At the rev-vdW-DF2 level, Mg3Cd2ZnTe6 (#115) shows a harmonic average of the effective mass of holes over crystal directions of 0.222 m0.
At the DFT (PBEsol) level, ordered PbHg0.5Zn1.5Te3 (#156) shows a harmonic average of the effective mass of holes over crystal directions of 0.217 m0.
According to DFT (r2SCAN), ordered PbSe0.25S0.5Te0.25 (#12) (remark: doubtful) has a harmonic average of the effective mass of holes over crystal directions of 0.143 m0.
At the WC level, ZnCdSn3O8 (#8) (remark: doubtful) shows a harmonic average of the effective mass of holes over crystal directions of 2.675 m0.
At the DFT-LDA level, KCdCl2Br (P4/mmm) (remark: doubtful) shows a harmonic average of the effective mass of holes over crystal directions of 0.461 m0.
At the DFT (r2SCAN) level, Li2SrS2 (#164) shows a harmonic average of the effective mass of holes over crystal directions of 0.675 m0.
According to DFT (PBEsol), ordered Sc0.8Al0.2N (#87) (remark: doubtful: the gap is so narrow that the bands may be inverted) has a harmonic average of the effective mass of holes over crystal directions of 0.378 m0.
According to DFT (r2SCAN), Ti2N2O (#139) (remark: doubtful) has a harmonic average of the effective mass of holes over crystal directions of 0.538 m0.
At the DFT (r2SCAN) level, Mg4PAsI2 (#10) shows a harmonic average of the effective mass of holes over crystal directions of 0.363 m0, a polycrystalline shear modulus in the Voigt-Reuss-Hill approximation of 21.99 GPa, a modulus of elasticity (Hill average) of 56.73 GPa, a highest Γ-point phonon frequency of the simulation cell of 318.6 1/cm, a Poisson's ratio (Voigt–Reuss–Hill average) of 0.290 and an aggregate compressional wave velocity V_P of 4.374 km s⁻¹.
At the PBEsol+D3(BJ)+SOC level, InAlPSb (P2221) (remark: doubtful: the gap is so narrow that the bands may be inverted) shows a harmonic average of the effective mass of holes over crystal directions of 0.122 m0.
At the DFT (r2SCAN) level, ordered Sc0.4In0.4Al0.2N (#160) (remark: doubtful) shows a harmonic average of the effective mass of holes over crystal directions of 0.575 m0.
According to DFT (PBEsol), CdZn5S4Se2 (#156) has a harmonic average of the effective mass of holes over crystal directions of 0.335 m0, a polycrystalline shear modulus in the Voigt-Reuss-Hill approximation of 28.30 GPa, a modulus of elasticity (Hill average) of 74.80 GPa, a C11 of 108.9 GPa and a C12 of 53.42 GPa.
At the DFT-LDA level, Rb2K2Ag2AsP (Pm) (remark: doubtful) shows a harmonic average of the effective mass of holes over crystal directions of 1.819 m0.
At the r2SCAN+D3(BJ) level, K4SeSO6 (P3m1) (remark: doubtful) shows a harmonic average of the effective mass of holes over crystal directions of 6.176 m0.
According to DFT (r2SCAN), RbKZrF6 (#149) (remark: doubtful) has a harmonic average of the effective mass of holes over crystal directions of 5.824 m0.
At the DFT (r2SCAN) level, Mg5ZnSe6 (Cm) shows a harmonic average of the effective mass of holes over crystal directions of 0.552 m0, a highest Γ-point phonon frequency of the simulation cell of 323.2 1/cm and an excess enthalpy over a mechanical mixture of R3m MgSe and R3m ZnSe of 8.395 meV atom⁻¹.
At the vdW-DF level, InB4NAs4 (#160) shows a harmonic average of the effective mass of holes over crystal directions of 0.309 m0.
At the HLE17 level, Sn2PdTeS4Se (#1) shows a harmonic average of the effective mass of holes over crystal directions of 0.574 m0.
At the DFT (PBEsol) level, Ag2AlBS4 (#82) shows a harmonic average of the effective mass of holes over crystal directions of 0.838 m0, a polycrystalline shear modulus in the Voigt-Reuss-Hill approximation of 23.88 GPa, a modulus of elasticity (Hill average) of 65.70 GPa, a C11 of 115.6 GPa and a C12 of 76.61 GPa.
At the DFT (r2SCAN) level, K3TaSeTe3 (#160) shows a harmonic average of the effective mass of holes over crystal directions of 0.714 m0.
At the DFT (PBEsol) level, NaAsS2 (R-3m) (remark: doubtful) shows a harmonic average of the effective mass of holes over crystal directions of 0.846 m0.
According to DFT (PBEsol), NaIrSe2 (#166) has a harmonic average of the effective mass of holes over crystal directions of 0.942 m0, a polycrystalline shear modulus in the Voigt-Reuss-Hill approximation of 29.73 GPa, a modulus of elasticity (Hill average) of 76.55 GPa, a C11 of 149.7 GPa and a C12 of 50.54 GPa.
At the DFT (PBEsol) level, ScAlF6 (Fm-3m) (remark: doubtful) shows a harmonic average of the effective mass of holes over crystal directions of 2.965 m0.
According to DFT-LDA, AuAsO4 (#82) has a harmonic average of the effective mass of holes over crystal directions of 2.863 m0.
At the DFT (PBEsol) level, NaBr3 (#2) (remark: doubtful: it relaxed to a cell whose proportions differ from the given one's by over 8%) shows a harmonic average of the effective mass of holes over crystal directions of 0.297 m0, a polycrystalline shear modulus in the Voigt-Reuss-Hill approximation of 4.64 GPa, a modulus of elasticity (Hill average) of 11.76 GPa, a Poisson's ratio (Voigt–Reuss–Hill average) of 0.267 and an aggregate compressional wave velocity V_P of 2.101 km s⁻¹.
At the LDA+SOC level, Cs2K2BeAs2 (#166) shows a harmonic average of the effective mass of holes over crystal directions of 1.325 m0.
At the DFT (PBEsol) level, Cs2Na2PoTe (#74) shows a harmonic average of the effective mass of holes over crystal directions of 0.786 m0, a polycrystalline shear modulus in the Voigt-Reuss-Hill approximation of 7.33 GPa, a modulus of elasticity (Hill average) of 18.98 GPa, a highest Γ-point phonon frequency of the simulation cell of 173.8 1/cm, an excess enthalpy over a mechanical mixture of P4/nmm CsNaPo and P4/nmm CsNaTe of 1.554 meV atom⁻¹ and a Poisson's ratio (Voigt–Reuss–Hill average) of 0.295.
According to TASK, CsZnP (#194) has a harmonic average of the effective mass of holes over crystal directions of 0.270 m0.
At the r2SCAN+D3(BJ) level, GaSbSe4 (#112) shows a harmonic average of the effective mass of holes over crystal directions of 0.582 m0.
At the DFT (r2SCAN) level, Pb4HgS3Se2 (#160) shows a harmonic average of the effective mass of holes over crystal directions of 0.453 m0.
At the mBEEF level, K2CdSnS4 (#82) shows a harmonic average of the effective mass of holes over crystal directions of 1.083 m0.
According to MS-B86bl, ordered In0.5GaAl0.5O3 (#148) (remark: doubtful: the cell isn't fully relaxed) has a harmonic average of the effective mass of holes over crystal directions of 1.922 m0.